According to r2SCAN+SOC, Ti substituting for Nb in Nb2MoZn in P4/mmm (1 in 16) has a density of states within about 0.4 eV of the Fermi level of 0.535 states/eV per atom.
According to r2SCAN+SOC, the Ca_Y defect in YZn₆Ga₂ in P4/mmm (1 in 4) (remark: doubtful: it includes the strain energy of another functional's geometry) has a substitution energy of 0.42 eV.
At the DFT-HSE06 level, the (100) face of CdHgZnS₃ in P2₁ (6.0 Å film) shows an electron affinity of 3.63 eV.
According to DFT-HSE06, the Pd_Ni⁰ defect in SrPdNiZn in R3m (32-atom cell) has a density of states within about 0.4 eV of the Fermi level of 0.321 states/eV per atom.
According to HISS, Mg₆AlO₈ in Fm3̄m has a density of states within about 0.4 eV of the Fermi level of 0.450 states/eV per atom.
According to DFT-r2SCAN, the (100) face of EuNiGe₃ in I4mm (6.4 Å film) has a density of states within about 0.2 eV of the Fermi level of 0.688 states/eV per atom, a spin polarisation near the Fermi level of 36.30 % and a largest spin moment on one atom of 6.851 μB.
At the DFT-HSE06 level, Ti3Ta3Ge4 in C2 shows a density of states within about 0.4 eV of the Fermi level of 0.277 states/eV per atom.
According to DFT-HSE06, the (110) face of Sr₂InSn in Fm3̄m (8.5 Å film) (remark: doubtful: it includes the strain energy of another functional's geometry) has a surface energy of 0.51 J/m².
According to evGW@r2SCAN, magnesium telluride (MgTe) in Cmc2₁ has a calculated band gap of 4.28 eV. Experiment gives MgTe (phase not stated) a band gap of 3.49 eV.
At the DFT-PBEsol level, the (110) face of Ag₉Cu in P4/mmm (8.1 Å film) shows a surface energy of 1.16 J/m².
According to MS0, the V_Sb⁰ defect (site 3 of 3) in InGa₅As₃Sb₃ in Pmm2 (24-atom cell, from the pure elements) (remark: doubtful: it includes the strain energy of another functional's geometry) has a formation energy of 2.74 eV.
According to PET-OMat-S (machine-learned potential), Nb₂CrFe₂Ru in C2/m has a shear modulus (Hill average) of 64.83 GPa, a Young's modulus (Hill average) of 172.4 GPa, a highest zone-centre vibration of the computed cell of 323.8 cm⁻¹, an energy of mixing from Nb2CrFe3 and Nb2CrRu3 in the R-3m structure of -9.131 meV/atom, a Poisson's ratio (Hill average) of 0.330 and a longitudinal speed of sound in a polycrystal of 5.336 km/s.
According to DFT-r2SCAN, the (010) face of FeCoPt₂ in Cm (6.7 Å film) (remark: doubtful: it includes the strain energy of another functional's geometry) has a surface energy of 2.07 J/m².
At the PET-OMAD-S (machine-learned potential) level, a neutral Mo-on-Zr antisite in Zr2MoAu in P4/mmm (32-atom cell, from the pure elements) shows a formation energy of 1.05 eV.
According to r2SCAN+D3(BJ)-ATM, the (112̄0) face of Ti₄C₂SSe in P6̄m2 (8.0 Å film) has a density of states within about 0.2 eV of the Fermi level of 0.512 states/eV per atom.
At the DFT-HSE06 level, Se substituting for Cu in stannite Cu2ZnGeS4 in I-42m (1 in 8) (remark: doubtful: a missing or small moment may come from starting with too little spin, or none) shows a calculated widest gap near the Fermi level of 0.886 eV, a calculated gap between filled and empty levels of 0.000 eV, a net spin moment of the cell of 0.000 μB and a largest spin moment on one atom of 0.000 μB. Measurements on undoped Cu2ZnGeS4 (stannite, I-42m) find a band gap of 2.25 eV (300 K, direct).
According to DFT-r2SCAN, the P_Bi defect in BaLaNiBiO₆ in Cm (1 in 4) (remark: doubtful: the cells may be in different spin or electronic states, so their differences needn't come from the stated change) has a substitution energy of -5.15 eV.
At the DFT-PBEsol level, In substituting for Ge (site 1 of 2) in SnGe2Si13 in P-42m (1 in 4) (remark: doubtful) shows a net spin moment of the cell of 0.236 μB and a largest spin moment on one atom of 0.020 μB.
At the DFT-HSE06 level, MnReAl in I4mm (remark: doubtful: it includes the strain energy of another functional's geometry) shows an energy of mixing from Mn2Al and Re2Al in the I4/mmm structure of -20.98 meV/atom.
According to HLE17, the Ru_Al defect in scandium aluminate perovskite (1 in 8) has a net spin moment of the cell of 1.001 μB and a largest spin moment on one atom of 0.851 μB.
At the r2SCAN+SOC level, the Al_Pt defect in MoPtNi₂ in Pnma (1 in 8) shows a density of states within about 0.4 eV of the Fermi level of 0.750 states/eV per atom.
At the DFT (LDA) level, the Ta_Ge defect in Ge₂N₂O in Cm (1 in 12) (remark: doubtful: it includes the strain energy of another functional's geometry) shows a substitution energy of -0.55 eV.
At the DFT-HSE06 level, P substituting for N in RbVN2 in Fd-3m (1 in 16) shows a calculated widest gap near the Fermi level of 0.880 eV and a calculated gap between filled and empty levels of 0.880 eV.
At the MACE-MPA-0 (machine-learned potential) level, the Ni_Ga⁰ defect in Sc₄NiCu₂Ga in R3̄m (32-atom cell, from the pure elements) shows a formation energy of 0.40 eV.